Simulation summary

- Re (rhenium) (P63/mmc), unsupported (10-10) film with a thickness of 3.11 nm, made, 26 atomic layers thick, both Re surface layers 0.80 Å above the subsurface layer as cut, current in the [0001] direction at 300 K: RPBE on rescaled r²SCAN geometries (remark: not checked against measurements) ballistic conductance per width 43.8 G₀/nm, ballistic conductance per cross-sectional area 1.08 ×10¹⁵ S/m², ratio to the bulk's ballistic conductance per area 0.727, ratio to the bulk's conductivity (at the same constant relaxation time) 0.528